Simulation summary

clean Mo(211), recoil ejection of Mo from the surface, kick along the outward normal to the Mo atom, which has 12 Mo-Mo bonds to the surface and lies 1.05 Å below the highest atom, 0.97 nm² cell at 0 K / r2SCAN meta-GGA / pre-kick average length of its Mo-Mo surface bonds 2.87 Å / Bader partial charge on the recoil molybdenum atom before it is kicked 0.05 e / pre-recoil average Bader net charge of the molybdenum atoms bonded to it -0.01 e